Calculated properties

| formula | case | method | remark | result |
|---|---|---|---|---|
| silanol-terminated SiO2(101) in the α-cristobalite structure, αOH = 4.9 OH/nm² (single silanols only) | reaction Fe(CO)5 → Fe(CO)4* + CO (neutral ligand's displacement), lateral cell area of 1.63 nm² | r2SCAN+rVV10 | not checked against measurements | precursor-state adsorption energy before reaction (negative = bound) -0.54 eV; reaction energy with both reactants and products at infinite separation 1.00 eV; reaction energy from separated reactants to adsorbed products, before desorption 0.73 eV; ΔE_des of the gaseous product 0.27 eV |
| clean (10-10)-oriented GaN surface | reaction PH3(g) → PH2* + H* (dissociative adsorption; PH2 goes to the Ga atom and H to the N atom) at two bonded surface atoms (bare Ga and bare N), lateral cell area of 1.32 nm² | RPBE//r2SCAN+rVV10 | not checked against measurements | precursor-state adsorption energy before reaction (negative = bound) -0.42 eV; energy change on going from the separated reactants to the product -1.76 eV |
| Si(111):H with one H per top Si | etch step Br2(g) → Br (on a further H) + Br (on a further Si), with the surface's Si-Si and Si-H parted, which frees HBr, with the surface's Si-H formed (the first reaction of Br2 near the Si-Si back bond of (*Si)2SiBr2; once the site has reacted with 1 HBr), A = 1.15 nm² per surface cell | RPBE//r2SCAN+rVV10 | not checked against measurements | adsorption energy of the unreacted molecule (negative = exothermic) 0.06 eV; energy change from the separated reactants to the product 0.47 eV |
| In-adatom-stabilized clean InN(000-1)-(2×2) surface | reaction N2H4(g) → N2H3* + H* (dissociative adsorption; N2H3 goes to the In adatom and H to the N rest atom) at an adatom and the nearest rest atom (bare In and bare N), lateral cell area of 1.30 nm² | rev-vdW-DF2//r2SCAN+rVV10 | not checked against measurements | precursor-state adsorption energy before reaction (negative = bound) -1.30 eV; energy change on going from the separated reactants to the product -2.25 eV |
| fluorinated ZnO(10-10) in the wurtzite structure, 11.9×10¹⁴ F/cm² | ligand transfer F* + TiBr4 → Br* + TiFBr3, which hands Br to a top Zn atom (originally bonded to 4 F and 1 O), A = 1.34 nm² per surface cell | ωB97M-V//r2SCAN+rVV10 | not checked against measurements; a ligand has nearly transferred in the adsorbed state; the surface is metastable, as it has a lower form | adsorption energy of the unreacted molecule (negative = exothermic) -1.80 eV |
| Ge(110), with one H on each top Ge atom | etch step F2(g) → F (on a further Ge) + F (on a further H), with the surface's Ge-Ge and Ge-H parted, which frees HF, with the surface's Ge-Ge formed (the first reaction of F2 near the Ge-Ge back bond of (*Ge)(*GeH)GeF2; once the site has reacted with 1 HF), 1.36 nm² cell | RPBE//r2SCAN+rVV10 | not checked against measurements | adsorption energy of the pre-reaction complex (negative if exothermic) 0.04 eV; E_rxn (product minus isolated reactants) -5.16 eV |
| amorphous HfO2 with 6.7 OH groups per square nanometer | reaction O-AlMe2* + H2O → O-AlMe(OH)* + CH4 (co-reactant's ligand exchange; following O-H* + AlMe3 → O-AlMe2* + CH4; the grafted Al is bonded to one O and one OH of the surface), lateral cell area of 1.19 nm² | HSE06-D3(BJ)//r2SCAN+rVV10 | not checked against measurements; one patch of a glass that a learned potential made | precursor-state adsorption energy before reaction (negative = bound) -0.70 eV; ΔE_rxn from the separated reactants to the separated products, at the most favourable site found -1.98 eV |
| hydroxylated α-Al2O3(0001) slab carrying 15.3 bridging OH groups per square nanometre | reaction O-H* + Ga(NMe2)3 → O-Ga(NMe2)2* + HNMe2 (first ligand exchange), lateral cell size 1.37 nm² | rev-vdW-DF2//r2SCAN+rVV10 | not checked against measurements | energy of adsorption of the unreacted species (exothermic taken as negative) -1.55 eV; energy of the separated products relative to the separated reactants for the best site identified -1.29 eV |
| (0001)-oriented β-Si3N4 covered by OH and NH species at respective areal densities of 6.0 and 6.0 per nm² | etch step (*N)2Si(OH)2 + H2O(g) → (*N)Si(OH)3 + *NH (H2O breaking the Si-N back bond; once the site has reacted with 1 H2O; the site also has a dative bond to *NH2), 1.50 nm² slab model | RPBE//r2SCAN+rVV10 | not checked against measurements; the surface is metastable, as it has a lower form | adsorption energy of the pre-reaction complex (negative if exothermic) -0.48 eV |
| hydroxylated β-Ga2O3 substrate, (010) face, OH site density 5.8 nm^-2 (terminal) and 5.8 nm^-2 (bridging) | reaction O-GaMe2* + H2O2 → O-GaMe(OMe)* + H2O (oxidant's insertion; following O-H* + GaMe3 → O-GaMe2* + CH4; the grafted Ga is bonded to one O and one OH of the surface), lateral cell area of 1.37 nm² | rev-vdW-DF2//r2SCAN+rVV10 | not checked against measurements | precursor-state adsorption energy before reaction (negative = bound) -0.87 eV; reaction energy with both reactants and products at infinite separation -3.84 eV; ΔE_rxn from the separated reactants to the separated products, at the most favourable site found -3.94 eV; reaction energy from separated reactants to adsorbed products, before desorption -4.49 eV; ΔE_des of the gaseous product 0.66 eV |
| (100)-oriented Si0.5Ge0.5 with every surface dimer passivated as Si–OH and Ge–H, on alternate sides of the dimer row | etch step (*GeH)(*Si)2Si(OH) + HCl(g) → (*GeH)(*Si)2SiCl + H2O(g) (HCl replacing OH), Si site, nearest neighbors before the step: O 1.66 Å, Si 2.35 Å, Si 2.36 Å, Ge 2.47 Å, bond broken: 1.66 Å, cell area: 1.22 nm² | RPBE//r2SCAN+rVV10 | not checked against measurements; one random arrangement of the alloy | adsorption energy of the pre-reaction complex (negative if exothermic) -0.13 eV; E_rxn (non-interacting products minus non-interacting reactants) -0.23 eV; reaction energy from separated reactants to adsorbed products -0.12 eV; E_des of the gaseous product -0.10 eV |